- amorphous InGaZnO4 with a low mass density of 4.75 g cm⁻³, O atom (of a hydroxyl; neighbours Zn at 2.12 Å (which has 3 O), In at 2.18 Å (5 O), In at 2.32 Å (5 O); H at 0.967 Å; 0.97 Å from the defect) at interstitial H (charge -1; as a hydroxyl; nearest metals In at 2.5 Å, Zn at 2.6 Å, In at 2.8 Å, Zn at 2.8 Å and Zn at 2.8 Å): DFT (r2SCAN) (remark: not checked against measurements; a learned potential made the glass; metals trap two of the electrons, and in HSE06 such forms are almost never as stable as charge +1; includes a lasting rearrangement of the glass; without the cell's charged background, about 0.2 eV higher per unit of positive charge; with the core hole its sign may differ) initial-state O 1s binding-energy shift (relative to its element's mean in the defect-free film) 0.96 eV, initial-state O 1s binding-energy shift (relative to the same atom without the defect) 1.30 eV
- fluorite-type AuIn2: DFT (r2SCAN) lattice constant a 6.571 Å [lab value: a = 6.51 Å (CaF2 type)]
- the reaction Co(PF3)* → Co* + PF3* on Si-terminated CoSi2(111): harmonic transition-state theory on optB88-vdW//rev-vdW-DF2 (remark: the same calculation in rev-vdW-DF2 missed its lab check on barriers; the barrier may be too low, as DFT didn't follow the whole path) log10 of the forward rate constant in s⁻¹ (200 °C) -5.1, log10 of the forward rate constant in s⁻¹ (300 °C) -1.9, log10 of the forward rate constant in s⁻¹ (400 °C) 0.4, log10 of the backward rate constant in s⁻¹ (300 °C, per site at unit coverages) 3.7
- fluorite-type LuH2 [Fm-3m]: RPBE + Boltzmann transport with electron-phonon scattering (remark: the same calculation in r2SCAN missed its lab check) phonon-limited resistivity at 295 K 13.3 μΩ cm, electron mean free path at 295 K, as ρλ over the phonon-limited resistivity 10.8 nm
- imidazole adsorbed on bare Cu(111), not dissociated, surface concentration 1.14E14 cm-2: rev-vdW-DF2 shortest bond from adsorbate N to surface Cu 2.04 Å
- α-cristobalite SiO2(101) slab with single (Q3) silanols at a coverage of 4.9 nm⁻², F atom (bonded to Si of the surface) of reacted XeF2 (split into FHOXe (with OH from the slab, with no bond to the surface) and F (on Si)), adsorbed at an areal density of 0.61/nm²: HSE06 ΔSCF on r²SCAN+rVV10 geometries (remark: not checked against measurements; other products may be lower) core-level F 1s binding-energy shift (relative to F bonded to Xe in gaseous XeF2) 1.24 eV
- surface step MoO2(C2H5)I* + H* → MoO2I* + C2H6* on the (110) face of molybdenum: harmonic transition-state theory on r²SCAN+rVV10//rev-vdW-DF2 (remark: the same calculation in rev-vdW-DF2 missed its lab check on barriers; only an estimate, as no saddle converged) log10 of the forward rate constant in s⁻¹ (200 °C, per site at unit coverages) 1.9, log10 of the forward rate constant in s⁻¹ (300 °C, per site at unit coverages) 4.3, log10 of the forward rate constant in s⁻¹ (400 °C, per site at unit coverages) 6.0
- gaseous ZnMe2(C2H4): PBE0-D3(BJ) dipole moment 0.73 D, HOMO energy -7.01 eV, calculated HOMO-LUMO gap 6.47 eV, zero-point energy 321.5 kJ/mol, standard entropy at 298 K 428 J/(mol K), harmonic wavenumber of the strongest infrared band 990 cm-1
- nickel silicide NiSi [Pnma], Si monovacancy (VSi): PBEsol + defect scattering theory (remark: not checked against measurements) residual resistivity in the dilute limit (averaged over directions) 12.3 μΩ cm per at.%
- (0001) face of beta-Si3N4 carrying 6.0 NH2 sites and 6.0 NH sites per nm², band of the twist of NH2 bonded to two Si (mixed with the Mo-N stretch of N bonded to Mo and Si; one mode per cell) at the reacting site before the step N-MoF5* + N2H4 → N-MoF4(NHNH2)* + HF (earlier: MoF6 binds at N-H and loses F as HF; one surface proton had also moved), 1.5 nm² per periodic cell: r²SCAN+rVV10 (remark: such values missed their lab check in r2SCAN+rVV10) harmonic wavenumber 1151 cm-1
- amorphous HfO2 with a surface OH density of 6.7 nm⁻², C atom (bonded to 3 H and S) of intact adsorbed MeSH, adsorbed at an areal density of 0.84/nm²: HSE06 ΔSCF on r²SCAN+rVV10 geometries (remark: not checked against measurements; one small patch, and a learned potential made the glass) core-level C 1s binding-energy shift (relative to C bonded to 3 H and S in gaseous MeSH) -1.15 eV
- freestanding Hf0.5Zr0.5O2 membrane with (011) faces and 8 cation layers, derived from the monoclinic P21/c polymorph, alternating Hf/Zr planes, under -1.5% in-plane biaxial strain, no adsorbates: HSE06 on r²SCAN+rVV10 geometries (remark: not checked against measurements; the k-mesh can miss a band edge) electron affinity (from the bulk band edge, face with the higher vacuum level) 2.56 eV, electron affinity (from the bulk band edge, face with the lower vacuum level) 2.42 eV
- 4H-SiC [P63mc], B on C's site, on the quasi-cubic site of C, net spin 2 μB at charge +1 and 1 μB at charge 0: DFT (r2SCAN) (remark: the carrier changes its orbital on the way; one charge would lose its carrier to a band; such barriers missed their lab check, and real ones can be far lower) classical capture barrier from the configuration-coordinate curves (hole capture at charge 0) 0.11 eV, Marcus capture barrier (hole capture at charge 0) 0.10 eV
- amorphous Ta2O5 with 4.7 OH per nm², reaction O-H* + Ru(tmm)(CO)3 → O-Ru(CO)3(tmm·H)* (Ru(tmm)(CO)3 = tricarbonyl(trimethylenemethane)ruthenium) at a full inhibitor layer of bis(dimethylamino)dimethylsilane (bound by SiMe2(NMe2)2 + H* → SiC4H12N* + C2H7N; 3.1 per nm²), less one molecule per cell,, 1.27 nm² cell, gas at 10 Pa: transition-state theory on rev-vdW-DF2//r²SCAN+rVV10 (remark: not checked against measurements; from a constrained structure, not a true saddle; one patch of a glass that a learned potential made; the slab has a lower form; with estimated vibrations) Arrhenius activation energy of the reaction from the adsorbed state (250 °C) 1.00 eV, log10 of the rate constant of the reaction from the adsorbed state in s⁻¹ (250 °C) 3.3, log10 of the reverse rate constant in s⁻¹ (250 °C) 7.8, log10 of the forward rate per site in s⁻¹, ignoring the reverse reaction (250 °C) -7.2
- Ti [P63/mmc], (01-16) slab, off-cut from (0001), not reconstructed: r²SCAN+rVV10 on rescaled PBEsol geometries (remark: not checked against measurements; run without spin, though a magnetic state lies lower) surface energy 2.47 J/m² [lab value: Ti (phase not stated): mean surface energy 1.69 J/m² (solid-vapor, at the melting point)]
- H-adatom–W-vacancy complex in a free-standing 2H-WSe2 monolayer: hybrid DFT (HSE06) (remark: a lower bound, as the guest's own compounds aren't counted; not checked against measurements) formation energy when neutral (W-rich, with H from H2 gas) 5.77 eV, formation energy when neutral (Se-rich, with H from H2 gas) 3.82 eV